Formula; Case; Method; Cubic-to-harmonic force ratio in percent at classical thermal displacements; Percent 4-phonon contribution to τ⁻¹ of heat-carrying phonons; Coherence contribution to lattice thermal conductivity in percent
AlCTa₂ MAX phase; 600 K; DFT-r2SCAN; 17; 11; 0.00